DFT results

Q: What does DFT-PBEsol give for Mn8Co10NiPd [I4/mmm] (+2.4% biaxial strain in the (001) plane)?
A: The net magnetic moment μ is 1.73 μB per atom.

Task: estimate the r²SCAN+D3(BJ) result for CdN₃ [P2₁/c].
Answer: mean atomic volume 14.7 Å3/atom

Task: estimate the rVV10 result for AgBaScTe₃ [Cmcm] (remark: doubtful: it includes the strain energy of another functional's geometry).
Answer: E_form -1.09 eV atom⁻¹

Q: What does MACE-MPA-0 (machine-learned potential) give for Cd₂Hg₃S₃Se₂ [R3̄m]?
A: The mean atomic volume is 22.7 Å3/atom.